Computed values

the gas-phase dissociation SiFCl⁻ → SiCl⁻ + F
functional: ωB97M-V//ωB97X-D3(BJ)
remark: not checked against measurements
dissociation energy at 0 K: 5.96 eV

an adlayer of atomic I on Si-terminated Mo3Si(110), 1.35 nm² cell
functional: rev-vdW-DF2
remark: lies above a mixture of thinner and denser layers in rev-vdW-DF2
work function (2.2 per nm²): 4.96 eV
mean Bader charge per adsorbate (2.2 per nm²): -0.35 e
work function (3.0 per nm²): 4.97 eV
mean Bader charge per adsorbate (3.0 per nm²): -0.35 e
work function (3.7 per nm²): 4.93 eV
mean Bader charge per adsorbate (3.7 per nm²): -0.34 e

H-terminated Ru(0001) with one H atom in every fcc hollow, reaction BuSH → SH* + C4H9* (BuSH = butanethiol), in-plane cell area 1.01 nm²
functional: rev-vdW-DF2//r²SCAN+rVV10
remark: r2SCAN+rVV10 missed its lab check on barriers
activation barrier (from the adsorbed state): 1.60 eV
transition-state energy (relative to the separated reactants): 1.04 eV

amorphous SiO2 with 4.1 OH per nm², bis(tert-butylimido)bis(dimethylamido)molybdenum adsorbed on a full inhibitor layer of acetic acid (bound by AcOH + OH* → C2H3O2* + H2O; 3.4 per nm²), less one molecule per cell,, 1.45 nm² cell
functional: transition-state theory on optB88-vdW//r²SCAN+rVV10
remark: not checked against measurements; one patch of a glass that a learned potential made; the slab has a lower form; with estimated vibrations
Arrhenius activation energy of molecular desorption (250 °C): 1.19 eV
log10 of the rate constant of molecular desorption in s⁻¹ (150 °C): 5.6
log10 of the rate constant of molecular desorption in s⁻¹ (250 °C): 8.3
log10 of the rate constant of molecular desorption in s⁻¹ (350 °C): 10.1

pristine ($\bar{1}$11) facet of m-HfO$_2$, surface Hf atom (bonded to 5 O, and to F of the adsorbate; 1.1 Å below the adsorbate-free surface's top heavy atom) beside reacted F2 (split into 2 × F (on Hf)), coverage 0.76 × 10¹⁴ cm⁻²
functional: PBEsol ΔSCF on r²SCAN+rVV10 geometries
remark: its lab check passed, but had no case like this; other products may be lower; less sure for a transition metal in a compound
core-level Hf 4f7/2 binding-energy shift (relative to the substrate's own line): 0.22 eV

Si$_{0.5}$Ge$_{0.5}$(100) surface with OH on the Si atom and H on the Ge atom of every dimer, on alternating sides of the dimer row, etch step (*Ge)2(*GeH)Si(OH) + HF(g) → (*Ge)2(*GeH)SiF + H2O(g) (HF replacing OH), at the Si atom initially bonded to one O (1.66 Å) and three Ge (2.39, 2.39, 2.46 Å), 1.66 Å bond cleaved, 1.22 nm² surface cell
functional: transition-state theory on HSE06-D3(BJ)//r²SCAN+rVV10 with a ωB97M-V cluster correction
remark: r2SCAN+rVV10 missed its lab check on barriers; one random arrangement of the alloy
log10 of the rate of crossing the barrier in s⁻¹ (from the gas at 1 Torr, per free site, 25 °C): -7.7
log10 of the rate of crossing the barrier in s⁻¹ (from the gas at 1 Torr, per free site, 250 °C): -3.5
log10 of the rate of crossing the barrier in s⁻¹ (from the gas at 1 Torr, per free site, 600 °C): -1.2
log10 of the rate constant of crossing the barrier in s⁻¹ (from the adsorbed state, 25 °C): -7.2
log10 of the rate constant of crossing the barrier in s⁻¹ (from the adsorbed state, 250 °C): 1.2
log10 of the rate constant of crossing the barrier in s⁻¹ (from the adsorbed state, 600 °C): 5.5

the aqueous cleavage of the Si-C bond of SiF3-CH3 (a cluster model of a low-k organosilicate) by F⁻ with NH4⁺, 3 further explicit waters, etchant at 1 mol/L, its parts already together, associative path
functional: PBE0-D3(BJ)/SMD//B3LYP-D4
remark: this method missed its lab check
Gibbs energy barrier at 25 °C (largest rise from the reactants or any minimum reached first): 125.6 kJ/mol
log10 of the Eyring rate per bond in s⁻¹ (25 °C, 1 mol/L of preassociated etchant): -9.2

polar o-phase (Pca21) Hf$_{0.5}$Zr$_{0.5}$O$_2$ containing uncompensated O vacancies at a site concentration of 3.12%, (111) epitaxial film, 0% biaxial strain, alloy modeled by one Hf$_{16}$Zr$_{16}$O$_{62}$ SQS
functional: GGA-PBEsol
remark: not checked against measurements
mean static permittivity (at fixed strain): 24.2
static permittivity normal to the film (at fixed strain): 24.2
mean optical permittivity: 5.81
static permittivity along the long axis a (at fixed strain): 21.7
static permittivity along b (at fixed strain): 26.5
static permittivity along the polar axis c (at fixed strain): 24.4

hexagonal zirconium lead telluride (Zr$_5$Pb$_3$Te) in P6$_3$/mcm, no. 193, structure optimized with r2SCAN
functional: r²SCAN+SOC + Boltzmann transport with a constant mean free path
remark: the same calculation in r2SCAN missed its lab check
ordinary weak-field Hall coefficient at 295 K (negative if electron-like) (field along a): 21.2 ×10⁻¹⁰ m³/C
ordinary weak-field Hall coefficient at 295 K (negative if electron-like) (field along c): -14.8 ×10⁻¹⁰ m³/C
ordinary weak-field Hall coefficient at 295 K (negative if electron-like) (averaged over directions): 9.20 ×10⁻¹⁰ m³/C

gas-phase dissociative ionization e⁻ + GaMe(hfac) → Ga(hfac)⁺ + CH3 + 2 e⁻, hfac: hexafluoroacetylacetonato
functional: r²SCAN-D4//ωB97X-D3(BJ)
remark: not checked against measurements
thermochemical threshold energy at 0 K: 10.31 eV

an isolated pair of neutral C and Al atoms, lowest electronic state found, relative to the separate atoms
functional: scalar-relativistic ωB97M-V
remark: not checked against measurements
interaction energy (1.3 Å apart): 4.531 eV
interaction energy (1.4 Å apart): 1.534 eV
interaction energy (1.5 Å apart): -0.485 eV
interaction energy (1.6 Å apart): -1.943 eV

cubic cobalt disilicide in Fm$\bar{3}$m, no. 225, fluorite lattice, pulled along [100], free to deform laterally and in shear
functional: r²SCAN
remark: run without spin, though a magnetic state lies lower at the highest stress; past the first instability in r2SCAN
true tensile stress (at 30% tensile strain): 30.5 GPa
true tensile stress (at 32.5% tensile strain): 32.8 GPa
true tensile stress (at 35% tensile strain): 34.9 GPa
true tensile stress (at 37.5% tensile strain): 36.7 GPa
true tensile stress (at 40% tensile strain): 38.2 GPa
true tensile stress (at 42.5% tensile strain): 39.5 GPa

dissociation of adsorbed C$_2$H$_5$ into CH$_3$CH* and H* on Si-terminated t-MoSi$_2$(112) (tetragonal)
functional: optB88-vdW//rev-vdW-DF2
remark: not checked against measurements
reaction energy (each species adsorbed separately): 0.43 eV

diamond (carbon), Ni$_{C}$ defect, spin-polarized, total moment 1 μB at charge state +1 and 2 μB at charge state 0
functional: r²SCAN
remark: the spin is unsure; such values missed their lab check
relaxation energy (charge +1, from the geometry of charge 0): 0.19 eV
Huang Rhys factor (charge +1, from the geometry of charge 0): 3.8
effective phonon energy (charge +1, along the +1/0 configuration coordinate): 49 meV
relaxation energy (charge 0, from the geometry of charge +1): 0.18 eV
Huang Rhys factor (charge 0, from the geometry of charge +1): 3.7
effective phonon energy (charge 0, along the +1/0 configuration coordinate): 50 meV

bare GaSb(110), reaction Sn (adatom) + Ga (top layer) → Sn (top layer) + Ga (adatom) (an adatom's exchange into the top layer), in-plane supercell area 1.58 nm²
functional: HSE06-D3(BJ)//r²SCAN+rVV10
remark: not checked against measurements
reaction energy: -0.13 eV

model 2 of the SiO$_2$/Si(001) interface, Si dangling bond (backed by three Si, a centre of the Pb family) near the interface, 1.2 Å into the Si from interface 2, total charge 0, reaction: Si-H + H′2 → Si-H′ + HH′
functional: HSE
remark: one path at one site in one model; this method missed its lab check
reverse barrier: 2.51 eV